Relaxed structures from a DFT study of the reaction O-H* + ZnEt2 → O-ZnEt* + C2H6 (first ligand exchange) on GaAs(110), with one OH on each top Ga and one H on each top As

They can include metastable forms and reference structures, such as a clean host or a free molecule. Learned potentials proposed many of the starting structures, and made any amorphous part.

A slab (As30C2Ga30H28O12Zn), relaxed in r2SCAN+rVV10 with the first 42 atoms held:
103
Lattice="11.9803 0 0 0 11.2952 0 0 0 30" pbc="T T F"
H 0.693 4.458 6.005
H 4.682 4.457 6.003
H 8.671 4.458 6
H 0.688 10.106 6.002
H 4.677 10.106 6
H 8.676 10.107 6.001
O 3.862 4.509 6.504
O 7.853 4.507 6.505
O 11.853 4.505 6.507
O 3.858 10.156 6.504
O 7.857 10.155 6.505
O 11.848 10.156 6.504
H 2.028 2.266 6.864
H 6.022 2.264 6.863
H 10.014 2.266 6.864
H 2.027 7.912 6.863
H 6.022 7.912 6.863
H 10.016 7.911 6.863
Ga 0.007 5.608 7.942
Ga 4 5.609 7.94
Ga 7.993 5.608 7.94
Ga 0.006 11.257 7.94
Ga 3.999 11.257 7.94
Ga 7.994 11.256 7.94
As 2.003 1.36 8.065
As 5.998 1.359 8.064
As 9.991 1.36 8.066
As 2.004 7.007 8.065
As 5.997 7.007 8.065
As 9.991 7.006 8.065
Ga 1.995 2.848 10.015
Ga 5.989 2.847 10.014
Ga 9.982 2.848 10.015
As 0 4.254 9.992
As 3.993 4.253 9.988
As 7.986 4.253 9.988
Ga 1.995 8.494 10.015
Ga 5.989 8.495 10.014
Ga 9.983 8.494 10.014
As -0.001 9.901 9.988
As 3.993 9.901 9.988
As 7.987 9.9 9.988
Ga 3.995 0 11.995
Ga 11.977 0.004 11.988
As 1.996 1.412 11.994
As 5.99 1.417 11.986
As 9.98 1.411 11.995
Ga 11.976 5.638 12.008
Ga 3.984 5.66 11.985
Ga 7.999 5.657 11.985
As 1.988 7.067 11.995
As 5.992 7.059 11.988
As 9.989 7.071 11.996
Ga 7.984 11.289 12.003
Ga 5.995 2.891 13.929
Ga 1.997 2.826 13.984
Ga 9.983 2.806 14
As 11.975 4.232 14.017
As 3.975 4.255 13.978
As 8.011 4.252 13.976
Ga 1.986 8.503 13.97
Ga 6.006 8.484 13.97
Ga 9.969 8.515 13.968
As 4.002 9.889 14.001
As 7.977 9.921 14.029
As 11.976 9.907 13.992
As 2.008 1.327 15.938
As 6.023 1.458 15.878
As 5.997 6.944 15.891
As 1.992 7.012 15.913
As 9.979 7.025 15.909
Ga 4.08 0.032 15.985
As 9.956 1.315 15.966
Ga 3.977 5.578 16.032
Ga 8.019 5.58 16.034
Ga 11.967 5.62 16.047
Ga 7.917 11.225 16.144
Ga 11.97 11.235 16.053
H 2.051 2.246 17.13
H 10.029 2.25 17.144
H 5.945 2.358 17.08
H 6.022 7.847 17.105
H 1.951 7.918 17.117
H 9.951 7.919 17.12
O 3.819 4.404 17.408
O 0.15 10.083 17.45
O 7.983 4.492 17.481
O 11.807 4.563 17.513
O 7.752 10.169 17.547
O 4.459 10.298 17.481
H 0.675 4.404 17.939
H 8.834 4.476 17.932
H 3.687 9.971 17.955
H 11.373 10.111 18.042
H 4.302 4.686 18.192
Zn 6.319 9.552 18.467
H 4.066 7.378 18.74
H 5.545 6.524 19.172
C 4.809 7.25 19.535
C 5.476 8.573 19.919
H 4.291 6.79 20.384
H 4.733 9.249 20.357
H 6.22 8.396 20.7

A slab (As30C2Ga30H28O12Zn), relaxed in r2SCAN+rVV10 with the first 42 atoms held:
103
Lattice="11.9803 0 0 0 11.2952 0 0 0 30" pbc="T T F"
H 0.693 4.458 6.005
H 4.682 4.457 6.003
H 8.671 4.458 6
H 0.688 10.106 6.002
H 4.677 10.106 6
H 8.676 10.107 6.001
O 3.862 4.509 6.504
O 7.853 4.507 6.505
O 11.853 4.505 6.507
O 3.858 10.156 6.504
O 7.857 10.155 6.505
O 11.848 10.156 6.504
H 2.028 2.266 6.864
H 6.022 2.264 6.863
H 10.014 2.266 6.864
H 2.027 7.912 6.863
H 6.022 7.912 6.863
H 10.016 7.911 6.863
Ga 0.007 5.608 7.942
Ga 4 5.609 7.94
Ga 7.993 5.608 7.94
Ga 0.006 11.257 7.94
Ga 3.999 11.257 7.94
Ga 7.994 11.256 7.94
As 2.003 1.36 8.065
As 5.998 1.359 8.064
As 9.991 1.36 8.066
As 2.004 7.007 8.065
As 5.997 7.007 8.065
As 9.991 7.006 8.065
Ga 1.995 2.848 10.015
Ga 5.989 2.847 10.014
Ga 9.982 2.848 10.015
As 0 4.254 9.992
As 3.993 4.253 9.988
As 7.986 4.253 9.988
Ga 1.995 8.494 10.015
Ga 5.989 8.495 10.014
Ga 9.983 8.494 10.014
As -0.001 9.901 9.988
As 3.993 9.901 9.988
As 7.987 9.9 9.988
Ga 0 0 11.99
Ga 7.987 0.001 11.994
As 1.997 1.41 11.994
As 5.989 1.415 11.985
As 9.984 1.413 11.995
Ga 0.003 5.64 12.006
Ga 3.98 5.66 11.983
Ga 7.994 5.661 11.984
As 1.99 7.073 11.997
As 5.987 7.064 11.993
As 9.99 7.067 11.994
Ga 3.993 11.289 12.004
Ga 5.988 2.898 13.919
Ga 1.996 2.809 13.994
Ga 9.983 2.826 13.986
As 0.005 4.232 14.012
As 3.969 4.253 13.971
As 8.006 4.259 13.977
Ga 2.007 8.509 13.976
Ga 5.97 8.495 13.974
Ga 9.99 8.495 13.974
As 0.001 9.902 13.994
As 3.997 9.923 14.033
As 7.981 9.89 14.001
As 9.978 1.329 15.942
As 5.959 1.462 15.866
As 2.012 7.014 15.917
As 5.998 6.955 15.893
As 10.002 7.001 15.92
Ga 7.902 0.039 15.979
As 2.022 1.323 15.961
Ga 3.985 5.584 16.025
Ga 8.014 5.585 16.036
Ga 0.024 5.604 16.05
Ga 0.013 11.233 16.052
Ga 4.057 11.237 16.143
H 9.978 2.249 17.134
H 1.986 2.258 17.14
H 6.078 2.353 17.072
H 5.977 7.817 17.14
H 2.04 7.908 17.127
H 10.039 7.902 17.127
O 11.851 10.062 17.434
O 3.818 4.494 17.466
O 7.9 4.476 17.466
O 11.88 4.522 17.501
O 7.499 10.316 17.474
O 4.22 10.21 17.566
H 8.25 9.864 17.873
H 4.631 4.426 17.977
H 0.732 4.468 17.982
H 8.685 4.515 18.023
H 0.596 10.136 18.062
Zn 5.666 9.566 18.452
H 7.955 7.429 18.69
C 7.854 7.975 19.634
H 8.574 8.8 19.617
C 6.424 8.464 19.863
H 5.758 7.606 20
H 8.189 7.295 20.424
H 6.369 9.034 20.796
